First-principles data

crystal & theory & minimum adatom–Ag distance at the TS of the lowest-barrier hop [Å] & height above the topmost atom of the clean surface at the saddle point of the lowest-barrier hop [Å] & Bader charge at the transition state for the most favourable hop [e] & absolute value of the Hirshfeld-projected spin moment on the adatom, easiest-hop TS [μB] \\
\hline
one adsorbed Cu atom on an Ag(111) substrate & r²SCAN+rVV10 & 2.46 & 1.82 & 0.05 & 0.00 \\